DFT results

Calculations on an In atom (bonded to 6 O at 2.07 to 2.31 Å) in amorphous InGaZnO4 (cooled at 3 K/ps) (defect-free, quenched sample 2) with LAK on r2SCAN geometries (remark: such values missed their lab check, which had only other elements; a learned potential made the glass) yield a ¹¹⁵In quadrupolar coupling constant C_Q of -230 MHz.